{"compound": "non-crystalline Si₃N₄ with surface concentrations [NH₂] = 4.3 nm⁻² and [NH] = 4.3 nm⁻²", "system": "etch step (*N)2SiF2 + HF(g) → (*N)SiF3 + *NH (HF breaking the Si-N back bond, with a neighbouring group of the surface as the proton's relay; once the site has reacted with 1 HF; the site also has a dative bond to *NH), at the Si that starts bonded to F at 1.64, F at 1.68, N at 1.86, N at 1.96 and N at 1.97 Å, whose 1.86 Å bond breaks, 1.16 nm² cell", "method": "r2SCAN+rVV10", "remark": "this method missed its lab check on barriers; its edge-sharing tetrahedra may be unusually reactive; one patch of a glass that a learned potential made; one site of one small amorphous model; the surface is metastable, as it has a lower form", "forward barrier from the adsorbed state [eV]": 1.29, "transition state energy ETS referenced to the free reactants [eV]": 0.34}
{"compound": "NH₂/H-terminated Si(100)-(2×1) (one of each per dimer, all NH₂ on the same side of the dimer row)", "system": "reaction N-H* + AlMe3 → N-AlMe2* + CH4 (first ligand exchange), cell area 1.18 nm²", "method": "HSE06-D3(BJ)//r2SCAN+rVV10 with a ωB97M-V cluster correction", "remark": "r2SCAN+rVV10 missed its lab check on barriers", "forward barrier from the adsorbed state [eV]": 1.27, "transition state energy ETS referenced to the non-interacting reactants [eV]": -0.12, "reverse barrier height measured from the adsorbed product state [eV]": 1.39}
{"compound": "Si(001)-2×1 with H background coverage around the reaction site and one Ga atom just beneath that site", "system": "reaction SiHCl3(g) → SiHCl2* + Cl* (dissociative adsorption) at the two atoms of one dimer (bare Si and bare Si), 2.36 nm² supercell", "method": "r2SCAN+rVV10", "remark": "this method missed its lab check on barriers", "Ea (relative to the adsorbed state) [eV]": 0.48, "relative energy of the transition state (zero = separated reactants) [eV]": 0.12, "ΔE‡_rev [eV]": 1.82, "overall kinetic barrier (largest cumulative energy climb between any state and a later one) [eV]": 0.48}
{"compound": "clean Si(001) 2×1 surface terminated by two atomic layers of Ge", "system": "reaction Si2H6(g) → Si2H5* + H* (dissociative adsorption) at the two atoms of one dimer (bare Ge and bare Ge), 2.36 nm² supercell", "method": "rev-vdW-DF2//r2SCAN+rVV10", "remark": "r2SCAN+rVV10 missed its lab check on barriers", "Ea (relative to the adsorbed state) [eV]": 0.63, "relative energy of the transition state (zero = separated reactants) [eV]": 0.15, "ΔE‡_rev [eV]": 1.54, "overall kinetic barrier (largest cumulative energy climb between any state and a later one) [eV]": 0.63}
{"compound": "fivefold site on the (100) surface of ScF₃", "system": "ligand transfer F* + Si(CH3)4 → CH3* + SiF(CH3)3, which hands CH3 to a top Sc atom (originally bonded to 5 F), 1.62 nm² supercell", "method": "HSE06-D3(BJ)//r2SCAN+rVV10", "remark": "r2SCAN+rVV10 missed its lab check on barriers", "activation energy Ea, referenced to the adsorbed state [eV]": 1.97, "apparent activation barrier relative to the separated reactants [eV]": 1.09, "activation energy of the reverse reaction, measured from the adsorbed products [eV]": 0.98}
{"compound": "geminal-silanol-terminated α-quartz SiO₂(0001) (9.7 OH nm⁻²)", "system": "etch step (*O)2SiF2 + H2O(g) + H2O(g) → (*O)SiF2(OH) + *OH + H2O(g) (H2O breaking the Si-O back bond, with a second H2O as the proton's relay), cell area 1.44 nm²", "method": "HSE06-D3(BJ)//r2SCAN+rVV10", "remark": "r2SCAN+rVV10 missed its lab check on barriers", "forward barrier from the adsorbed state [eV]": 1.54, "transition state energy ETS referenced to the free reactants [eV]": 0.36, "activation energy of the reverse reaction starting from the adsorbed products [eV]": 0.86}
{"compound": "(0001)-oriented α-Al₂O₃ with a hydroxylated surface, 15.3 bridge-bonded OH per nm²", "system": "reaction O-H* + O-ZrCl3* → (O)2ZrCl2* + HCl (later ligand exchange; following O-H* + ZrCl4 → O-ZrCl3* + HCl; the grafted Zr is bonded to one O and two OH of the surface), 1.37 nm² supercell", "method": "HSE06-D3(BJ)//r2SCAN+rVV10", "remark": "r2SCAN+rVV10 missed its lab check on barriers; other bonds change too", "Ea [eV]": 1.65, "reverse barrier relative to an intermediate state [eV]": 0.68, "overall reaction barrier, maximum energy rise from any state to a subsequent state, including product desorption [eV]": 2.02}
{"compound": "hydrogenated amorphous silicon, with 10% H (modelled as H12Si108)", "system": "reaction Si-H + HF → Si-F + H2 of one molecule with one Si-H bond, at one 1.49 Å bond picked for a low transition state, with the attacked Si bonded to H at 1.49, H at 1.49, Si at 2.30 and Si at 2.30 Å, and the leaving H to Si at 1.49 Å, the 2nd of 2 such", "method": "PBE0-D3(BJ) on r2SCAN+rVV10 geometries", "remark": "barely checked against measurements; a learned potential made the glass; other bonds change too; probably about 0.2 eV too low, to judge by coupled cluster on molecules; the highest of 2 saddles", "barrier height from the molecule's lowest-energy configuration adjacent to the bond [eV]": 1.51}
{"compound": "amorphous HfO₂ with 6.7×10¹⁴ OH/cm²", "system": "reaction O-H* + MoO2Cl2 → O-MoO2Cl* + HCl (first ligand exchange), 1.19 nm² supercell", "method": "rev-vdW-DF2//r2SCAN+rVV10", "remark": "r2SCAN+rVV10 missed its lab check on barriers; one patch of a glass that a learned potential made; the saddle may be that of another motion", "Ea (relative to the adsorbed state) [eV]": 0.87, "relative energy of the transition state (zero = separated reactants) [eV]": -0.64}
{"compound": "a-HfSiO₄", "system": "reaction Hf-O + H2O → Hf-OH + H-O of one molecule with one Hf-O bond, representative scissile bond of 2.07 Å, attacked Hf center 6-fold coordinated by O, departing O 3-fold by Hf, angled 98° and 138° from that bond", "method": "PBE0-D3(BJ) on r2SCAN+rVV10 geometries", "remark": "barely checked against measurements; a learned potential made the glass; other bonds change too; probably about 0.2 eV too low, to judge by coupled cluster on molecules; the search is unsure in glasses with a metal; includes the molecule's move from another atom, where it may react more easily; the attacked bond doesn't fully break", "barrier height from the molecule's lowest-energy configuration adjacent to the bond [eV]": 1.41}
{"compound": "4H-SiC(000-1) with bilayer steps and an adsorbed H layer", "system": "reaction CH4(g) + H* → CH3* + H2(g) (exchange with a surface group; the two bonds swap partners) at a surface Si atom at a step's edge, 2.62 nm² supercell", "method": "ωB97M-V//r2SCAN+rVV10 with a CCSD(T) cluster correction", "remark": "not checked against measurements", "Ea (relative to the adsorbed state) [eV]": 3.85, "relative energy of the transition state (zero = separated reactants) [eV]": 3.67, "reverse reaction barrier relative to the adsorbed product state [eV]": 3.37, "overall reaction barrier, maximum energy rise from any state to a subsequent state, including product desorption [eV]": 3.85}
{"compound": "otherwise clean GaN(11-20)", "system": "reaction H2O(g) + H* → OH* + H2(g) (exchange with a surface group; the molecule's H atom bonds to the surface group's H atom, and the rest of the molecule stays on the surface) at a surface Ga atom, 1.14 nm² cell", "method": "RPBE//r2SCAN+rVV10", "remark": "not checked against measurements; the barrier may be largely the molecule's release from another site", "forward barrier from the adsorbed state [eV]": 1.69, "transition state energy ETS referenced to the non-interacting reactants [eV]": 0.60, "reverse barrier height measured from the adsorbed product state [eV]": 0.82}